Task: estimate the harmonic transition-state theory on rev-vdW-DF2 result for the reaction Mo(CH2CHCH2)Cp(CO)2* → Mo(CH2CCH2)Cp(CO)2* + H* on Mo(321) precovered with 6.6 CO per nm² (surface cell area 1.67 nm²) (remark: this method missed its lab check on clean surfaces' barriers; an adsorbate's ring lies on the surface, and has nearly left its metal; the barrier may be far too high, as the path may not begin at the reactant's lowest pose; may be too fast, as any rise to the separated fragments isn't counted).
Answer: log10(k_f/s⁻¹) at 200 °C 5.1, log10(k_f/s⁻¹) at 300 °C 6.5 and log10(k_f/s⁻¹) at 400 °C 7.5

Task: estimate the r2SCAN result for an Al vacancy near the interface of Si3N4 on the polar faces of Al0.25Ga0.75N (5.8 Å into the Al0.25Ga0.75N from interface 1, the metal face, (0001), of Al0.25Ga0.75N against Si3N4, at a site bonded to 4 N) (remark: one site in one model; the defect moves or rebonds away from this site; the same calculation in HSE06 missed its lab check).
Answer: ε(+3/0) − E_VBM, Al0.25Ga0.75N 0.23 eV

Q: What does ωB97X-D3(BJ) give for the ligand redistribution RhCl(CO)2(g) + In(CH3)3(g) → Rh(CH3)(CO)2(g) + In(CH3)2Cl(g)?
A: The length of the newly formed Rh–C bond in the first product is 2.04 angstrom, the Mayer bond index for the Rh-C bond formed in the first product is 0.86, the Rh Hirshfeld charge (first product) is 0.23 e, the r_In–Cl (new bond in product 2) is 2.36 angstrom, the Mayer's bond order for the new indium-chlorine bond in the second-listed product is 0.92 and the Hirshfeld (stockholder) charge on the second product's In atom is 0.62 e.

Q: What does PBEsol give for the band of the C-C stretch of CH3 bonded to C (mixed with the C-C stretch of CH bonded to two C and Ru; the higher in wavenumber of 2 such; one mode per cell) at the reacting site after the step O-H* + Ru(EtCp)(dmpd) → O-Ru(dmpd)* + EtCpH (dmpd = 2,4-dimethylpentadienyl) on (101) surface of α-cristobalite SiO2 with 4.9 Q³ silanols/nm² (cell area 1.6 nm²) (remark: not checked against measurements; the product may have lower forms; rough, from few k-points)?
A: The in-plane infrared intensity I_x + I_y per cell is 0.1 km/mol.